Computed values

LiSr2NS in P4/mmm, tetragonal
functional: DFT (PBEsol)
remark: doubtful: the gap is so narrow that the bands may be inverted
reciprocal of the direction-averaged inverse hole effective mass: 0.739 m_e

KGaGeS4 in I-4, tetragonal
functional: HSE06 hybrid DFT
remark: doubtful
reciprocal of the direction-averaged inverse hole effective mass: 1.188 m_e

HfZr2Se5S in Cm
functional: r2SCAN+D3(BJ)
reciprocal of the direction-averaged inverse hole effective mass: 0.583 m_e
highest Γ-point phonon frequency of the simulation cell: 296.4 1/cm
HfZr2Se6–HfZr2S6 mixing energy (P-31m endmembers as reference): 1.098 meV per atom

Al2Te2ClBr in Cm, monoclinic
functional: TASK
reciprocal of the direction-averaged inverse hole effective mass: 0.530 m_e

Pb5SSe3Te in R3m, rhombohedral
functional: r2SCAN meta-GGA
remark: doubtful
reciprocal of the direction-averaged inverse hole effective mass: 0.140 m_e

InScN2 in I-42d
functional: MS1
reciprocal of the direction-averaged inverse hole effective mass: 1.726 m_e

Ca2SiSe4 in Ama2
functional: r2SCAN+D3(BJ)
reciprocal of the direction-averaged inverse hole effective mass: 1.037 m_e

LuBiO2I2 in P4mm, tetragonal
functional: DFT-LDA
remark: doubtful
reciprocal of the direction-averaged inverse hole effective mass: 0.581 m_e